{"formula": "perovskite phase of PbTiO3", "case": "(110) film at +2% biaxial strain, space group P1", "xc": "PBEsol", "remark": "not checked against measurements", "strain-induced energy change ΔE from the zero-stress state [meV per formula unit]": 92.0, "average in-plane stress (tensile positive) [GPa]": 5.4}